Calculated properties

[r²SCAN+rVV10] CdTeO3 (space group Pnma): E_f = -1.28 eV/atom [experiment: CdTeO3 (phase not stated): formation enthalpy = -645.6 kJ/mol (crystalline)]